DFT results

r2SCAN meta-GGA gives LaGa$_2$Al$_2$(1 0 3) surface in I4/mmm a γ$_{surf}$ of 0.82 J/m^2.

r2SCAN meta-GGA gives hexagonal Laves phase VBe$_2$(0001) surface a γ$_{surf}$ of 2.82 J/m^2.

r2SCAN meta-GGA gives CuCdGaS$_3$(5 1 $\bar{2}$) surface in Cm a γ$_{surf}$ of 0.50 J/m^2.

r2SCAN meta-GGA gives MnFeGa(11$\bar{2}$4) surface in P6$_3$/mmc a γ$_{surf}$ of 1.66 J/m^2.